Calculated properties

Formula & System & Theory & Remark & Result \\
\hline
Co growth on Co(0001) by thermal ALD, half-cycle A: Co(CH$_{2}$CHCH$_{2}$)(CO)$_{3}$, half-cycle B: O$_{2}$ & doses: 10 Pa for 2 s then 100 Pa for 10 s, with 5 s purges & a mean-field microkinetic model on optB88-vdW//rev-vdW-DF2 (worse than guessing on published processes) & this model missed its lab check; the growth of metal is probably false, as such processes give oxides; the model has no sink for the precursor's carbon, so any that stays limits growth; saturation is unsure, as dense layers rebuild the surface; self-limited growth, with solid Co3O4 favoured & net growth per cycle (GPC) of Co at 100 °C 4.1 atoms/nm² \\
thermal atomic layer deposition of CoSi$_{2}$ from CoCl$_{2}$, followed by SiHCl$_{3}$ and then H$_{2}$, on the mixed Co/Si-terminated CoSi$_{2}$(110) surface & doses: 10 Pa for 2 s then 100 Pa for 10 s then 100 Pa for 10 s, with 5 s purges & a mean-field microkinetic model on optB88-vdW//rev-vdW-DF2 (worse than guessing on published processes) & this model missed its lab check; growth may be false or begin too cold, as the functionals may put it too far downhill; growth from the precursor alone may be false; some by-products' volatility is assumed; self-limited growth, off the film's composition & net growth per cycle (GPC) of Co at 100 °C 3.2 atoms/nm²; net growth per cycle (GPC) of Si at 100 °C 0.013 atoms/nm² \\